1. InGaZnO4 (amorphous, low density, 5.53 g/cm³), O atom (bonded to 2 Ga and 1 Zn; 2.67 Å from the defect) at an O vacancy holding one H (charge -1; as H on metal; the missing O was bonded to 1 Ga and 2 Zn; nearest metals Ga at 1.6 Å, Zn at 2.4 Å, Zn at 2.8 Å, Zn at 3.3 Å and Ga at 3.3 Å): r2SCAN (remark: such values missed their lab check; a learned potential made the glass; metals trap two of the electrons, and in HSE06 such forms are almost never as stable as charge +1) electric quadrupole coupling constant C_Q of the O-17 nucleus 4.92 MHz, asymmetry parameter of the nuclear quadrupole interaction 0.22